orthorhombic MnSrSi2 [Cmcm, orthorhombic] / r²SCAN / V/N 20.4 Å³ per atom
rhombohedral ZrCaP2 [R-3m, rhombohedral] / r²SCAN / V/N 21.3 Å³ per atom